First-principles data

beta1-trinickel silicide, shear strain of +3.6% between the [110] and [001] directions | r2SCAN | density of states within about 0.2 eV of the Fermi energy: 0.548 states/eV per atom | mean carrier speed at the Fermi energy: 1.579 10⁵ m/s | E(ε) − E(0): 6.332 meV/atom | shear stress: 5.397 GPa
TiIrCoCu (F-43m, cubic) | WC | density of states within about 0.2 eV of the Fermi energy: 1.118 states/eV per atom | mean carrier speed at the Fermi energy: 2.046 10⁵ m/s | spin polarization around the Fermi energy: -52.98 % | highest spin magnetic moment among all atomic sites: 0.651 μ_B
InGa$_4$P$_2$N$_2$Sb (Cm, monoclinic), at a pressure of 7.5 GPa | PBEsol | density of states within about 0.2 eV of the Fermi energy: 0.080 states/eV per atom
Sr$_2$AgBi (P4/mmm, tetragonal), relaxed from P4/mmm polymorph 1 | r2SCAN | density of states within about 0.2 eV of the Fermi energy: 0.495 states/eV per atom | mean carrier speed at the Fermi energy: 6.700 10⁵ m/s
In$_3$Se$_4$ (R-3m, rhombohedral), uniaxial [1-100] strain of -3.6%, laterally clamped | r2SCAN+D3(BJ) | density of states within about 0.2 eV of the Fermi energy: 0.154 states/eV per atom | E(ε) − E(0): 10.80 meV/atom | σ (uniaxial, tension positive): -3.874 GPa
TaIr$_2$ (Cmmm, orthorhombic), -1.5% [100] uniaxial strain | vdW-DF2 | density of states within about 0.2 eV of the Fermi energy: 0.520 states/eV per atom
α-molybdenum monoboride | LDA | density of states within about 0.2 eV of the Fermi energy: 0.330 states/eV per atom
Pd5SnTe2 (I4/mmm), +2% biaxial strain in the (001) plane, other dimensions held | rev-vdW-DF2 | density of states within about 0.2 eV of the Fermi energy: 0.470 states/eV per atom | E(ε) − E(0): 7.165 meV/atom | average in-plane stress (tensile positive): 2.458 GPa
Cr$_6$AlSi (P4/mmm, tetragonal) | r2SCAN (remark: doubtful) | density of states within about 0.2 eV of the Fermi energy: 0.482 states/eV per atom | spin polarization around the Fermi energy: -98.55 % | Hill-averaged shear modulus G$_H$: 94.01 GPa | polycrystalline Young's modulus (Hill): 223.6 GPa | elastic modulus C$_{11}$: 249.9 GPa | elastic modulus C$_{12}$: 39.21 GPa
LuCr4C4 (I4/m) | vdW-DF2 | density of states within about 0.2 eV of the Fermi energy: 0.811 states/eV per atom
Sc$_3$NiCu$_2$Al$_3$ (P-62m, hexagonal) | vdW-DF | density of states within about 0.2 eV of the Fermi energy: 0.570 states/eV per atom
Pd$_4$Si (P4/nmm, tetragonal), shear strain of +2.4% between the [100] and [001] directions | MS1 | density of states within about 0.2 eV of the Fermi energy: 0.390 states/eV per atom
Hf$_4$NiGaN$_2$ (P-6m2, hexagonal) | LDA | density of states within about 0.2 eV of the Fermi energy: 0.607 states/eV per atom
LuBiO$_2$ (R-3m, rhombohedral), -1.5% [0001] uniaxial strain | r2SCAN | density of states within about 0.2 eV of the Fermi energy: 0.112 states/eV per atom | E(ε) − E(0): 3.137 meV/atom | σ (uniaxial, tension positive): -3.643 GPa
Hf$_2$SnS$_5$Te (P3m1, trigonal), biaxial ε$_∥$ = +3%, (0001) plane | r2SCAN+D3(BJ) (remark: doubtful: the average over energy may be far from the value at the Fermi level itself, and can even change the other way) | density of states within about 0.2 eV of the Fermi energy: 0.068 states/eV per atom
rutile iridium dioxide, shear strain of +4.5% between the [110] and [001] directions | LDA | density of states within about 0.2 eV of the Fermi energy: 0.454 states/eV per atom | E(ε) − E(0): 7.519 meV/atom | shear stress: 5.203 GPa
Hf$_2$VSi$_2$ (P4/mbm, tetragonal) | SCAN+rVV10 | density of states within about 0.2 eV of the Fermi energy: 0.461 states/eV per atom
Ca$_3$Ag$_2$Ga (P4/mmm, tetragonal), biaxial ε$_∥$ = +2%, (100) plane | HISS | density of states within about 0.2 eV of the Fermi energy: 0.523 states/eV per atom | E(ε) − E(0): 4.535 meV/atom | average in-plane stress (tensile positive): 1.367 GPa
PtPd3Ga4 (R3) | PBEsol+SOC | density of states within about 0.2 eV of the Fermi energy: 0.245 states/eV per atom
Pd7Pb (Fm-3m), at 6 GPa | HSE06 | density of states within about 0.2 eV of the Fermi energy: 0.752 states/eV per atom
iron thioindate (I-4, tetragonal), biaxial ε$_∥$ = -1%, (110) plane | vdW-DF2 | density of states within about 0.2 eV of the Fermi energy: 0.519 states/eV per atom | spin polarization around the Fermi energy: -99.98 % | highest spin magnetic moment among all atomic sites: 3.206 μ_B
hafnium monosilicide (Cmmm, orthorhombic) | PBEsol | density of states within about 0.2 eV of the Fermi energy: 0.426 states/eV per atom | mean carrier speed at the Fermi energy: 5.202 10⁵ m/s
RuTi$_2$NbN$_4$ (R3m, rhombohedral) | TASK | density of states within about 0.2 eV of the Fermi energy: 0.301 states/eV per atom
La$_2$PdAs$_2$ (P6$_3$/mmc, hexagonal) | optB88-vdW | density of states within about 0.2 eV of the Fermi energy: 0.214 states/eV per atom